Computed values

When a gain peak (mostly the antisymmetric Si-H stretch of SiH2 bonded to two Ge) in the infrared difference spectrum (after less before, reacting groups only, field normal to the surface, 20 cm-1 line width) of the step SiH2(g) → SiH2* (at neighbouring atoms of two dimers in one row (bare Ge and bare Ge)) on bare Si(001)-2×1 (2.4 nm² cell) is calculated with r2SCAN+rVV10 (remark: the product may have lower forms), the harmonic wavenumber is 2180 cm-1.
When the band of the O-H stretch of OH bonded to Si (one mode per cell) at the reacting site after the step O-HfCl3* + H2O → O-HfCl2(OH)* + HCl (earlier: HfCl4 binds at O-H and loses Cl as HCl) on SiO$_{2}$(101) (α-cristobalite, 4.9 single silanols/nm²) (1.6 nm² cell) is calculated with DFT (PBEsol) (remark: such values missed their lab check in r2SCAN+rVV10; the product may have lower forms), the harmonic wavenumber is 3670 cm-1.
We ran PBEsol at r2SCAN's lattice on C at the Si position next to a N-site vacancy in β-silicon nitride (charge +1, Cs symmetry, local vibrational mode: the highest of 2, mainly a stretch of N-C) and found that its harmonic wavenumber is 1294 cm-1.
When the band of the O-H stretch of OH bonded to two Al (the higher in wavenumber of 2 such; 2 modes per cell) at the reacting site before the step O-H* + Hf(MeCp)2Me(OMe) → O-Hf(MeCp)2(OMe)* + CH4 on hydroxylated α-Al2O3(0001), with 15.3 bridging OH per nm² (1.4 nm² cell) is calculated with DFT (PBEsol) (remark: such values missed their lab check in r2SCAN+rVV10), the harmonic wavenumber (intensity-weighted mean) is 3757 cm-1.